First-principles data

* Li3Ag8 in C2/m: PET-OMAD-S (machine-learned potential) heat of formation -0.1 eV per atom
* rhombohedral V₂AlN in R3̄m, (112̄0) slab, 4.3 Å film: PBEsol E_surf 2.5 J/m2
* tetragonal CuTi₂Te₄ in I4₁/amd, Sn-on-Ti substitution (Sn_{Ti}), 1 in 8: r2SCAN a-axis lattice constant 8.092 angstrom, c 11.42 angstrom, average nearest-neighbor distance at the 6-coordinate dopant site 2.980 angstrom, relative change in volume per atom 1.851 %
* Sc3Pd2In3 in P-62m, neutral Pd vacancy, 24-atom cell, from the pure elements: MACE-MPA-0 (machine-learned potential) defect formation energy 2.1 eV
* cubic TlAt in Fm3̄m: r2SCAN heat of formation -0.8 eV per atom
* Hf2ZrSnS8 in C2/m, sheet, 1 layer: r²SCAN+D3(BJ) valence band maximum below the vacuum level 6.9 eV
* D024 TiPd₃ in P6₃/mmc, W-on-Pd substitution (W_{Pd}) (site 2 of 2), 1 in 36: SG4 (remark: doubtful: it includes the strain energy of another functional's geometry) substitutional energy 2.4 eV
* Sr3Ti2AlO9 in P-3m1, neutral O vacancy (next to 2 Ti), 45-atom cell: r2SCAN DOS near E_F (about ±0.4 eV) 0.272 states/eV per atom
* Ti13Nb3 in Amm2, Hf substituting for Ti (site 1 of 7), 1 in 26: vdW-DF2 (remark: doubtful: it includes the strain energy of another functional's geometry) substitutional energy 0.2 eV
* hexagonal MoTe₂, As-on-Mo substitution (As_{Mo}), 1 in 8: r²SCAN+rVV10 substitutional energy 3.1 eV
* WFeIr2 in I4/mmm, (100) surface, 3.8 Å film: PBEsol+DMFT calculated electronic band gap 0.0 eV
* tetragonal Hf₅SnSb₂ in I4/mcm, (1 0 1) slab, 12.5 Å film: r2SCAN DOS near E_F (about ±0.2 eV) 0.705 states/eV per atom
* monoclinic ordered Hf₀.₅Zr₀.₅SSe in Cm, ultrathin sheet, 1 layer: rev-vdW-DF2 electron affinity χ 5.3 eV
* Sr6AgIn in C2/m, neutral In interstitial, 32-atom cell, from the pure elements: vdW-DF3-opt1 (remark: doubtful: it includes the strain energy of another functional's geometry) defect formation energy -0.7 eV
* monoclinic AgBiW₂O₈ in C2/m, neutral H interstitial (Hᵢ), 24-atom cell: AK13 total magnetic moment per cell 1 μB, largest local magnetic moment (spin contribution) 0.851 μB
* ZnV2O4 in R3m, neutral Zn vacancy (4-fold site), 28-atom cell: HSE06 calculated width of the largest electronic gap close to E_F 0.513 eV, calculated HOMO-LUMO gap 0.513 eV, total magnetic moment per cell 14 μB, largest local magnetic moment (spin contribution) 1.644 μB
* Sc4AgZn2Al in R-3m, (10-10) surface, 6.8 Å film: LDA DOS near E_F (about ±0.2 eV) 1.146 states/eV per atom
* trigonal Au₆GeBi₂ in P3̄m1: PET-OMat-S (machine-learned potential) (remark: doubtful: it relaxed to a cell whose proportions differ from the given one's by over 8%) mean atomic volume 21 Å3/atom
* monoclinic LaY₄As₅ in C2/m, (1 1 0) slab, 7.8 Å film: r2SCAN valence band maximum below the vacuum level 4.1 eV
* monoclinic ordered NiGe₀.₅Si₀.₅ in P2₁/m, (0 0 1) slab, 11.3 Å film: r2SCAN DOS near E_F (about ±0.2 eV) 0.393 states/eV per atom
* rhombohedral BaIrRhCu in R3m, (112̄0) slab, 8.7 Å film: r2SCAN DOS near E_F (about ±0.2 eV) 0.658 states/eV per atom, near-E_F spin polarization -20.04 %, largest local magnetic moment (spin contribution) 0.566 μB
* trigonal Sn₄Ge₂STe₅ in P3m1, neutral Sn vacancy (V_{Sn}) (site 2 of 4), 36-atom cell, from the pure elements: PBEsol defect formation energy 0.8 eV
* Cd7HgS2Se6 in P3m1, neutral Cd vacancy (site 2 of 3), 32-atom cell: r2SCAN (remark: doubtful: the moment doesn't fit the electron count, so bands are partly filled on this k-mesh) total magnetic moment per cell 0.730 μB, largest local magnetic moment (spin contribution) 0.120 μB
* Sc₂CoGa, (110)-oriented slab, about 9 Å thick, with Ru for the outermost Ga: HSEsol net magnetization 0.3 μB per atom